Simulation summary

* In2Al2NAs3 in Pmm2, no. 25: r2SCAN meta-GGA cell length a 4.002 angstrom, cell length b 7.909 angstrom, unit cell dimension c 5.473 angstrom, calculated density 5.007 g/cm^3, avg. NN distance r_NN 2.256 angstrom, min. Al–1NN distance 1.903 angstrom
* VS in Fm-3m, no. 225: r2SCAN meta-GGA (remark: not the ground state) formation enthalpy -1.08 eV atom⁻¹; vs measured: VS (phase not stated): formation enthalpy = -188 kJ/mol, or -0.974 eV/atom (298 K)
* Ga3AlN2As2 in P3m1: DFT-LDA density of states within about 0.2 eV of the Fermi energy 0.070 states/eV per atom
* VAu in P4/mmm, no. 123: r2SCAN meta-GGA (remark: not the ground state; doubtful) density of states within about 0.2 eV of the Fermi energy 1.217 states/eV per atom, average Fermi velocity 3.564 10⁵ m/s
* Lu3Zn4Si2 in P-62m, no. 189: DFT (PBEsol) bulk modulus B 98 GPa
* Pt2ZrTeSe5 in Cm, no. 8: WC calculated energy band gap 0.15 eV
* HgZn4S2Te3 in Cm, no. 8, (001) plane strained biaxially by -2.25%, remaining dimensions unchanged: r2SCAN meta-GGA effective mass of electrons 0.13 m0
* Cd3Mg3SSe5 in Cm, no. 8: DFT (PBEsol) formation enthalpy -0.90 eV atom⁻¹